First-principles data

GaNiNa2F7 (Imma, orthorhombic), Cd_Na defect (site 1 of 2), substitution level 1/8 by PBEsol+DMFT (remark: not the ground state) -> largest local d moment surviving at long times in the paramagnet 1.934 Bohr magnetons, maximum short-time (τ = 0) d-shell moment 1.951 Bohr magnetons
rock-salt HfC (Fm-3m, cubic), Pd_Hf defect, x_Pd = 12.5% by PBEsol+DMFT -> largest local d moment surviving at long times in the paramagnet 0.018 Bohr magnetons, maximum short-time (τ = 0) d-shell moment 1.007 Bohr magnetons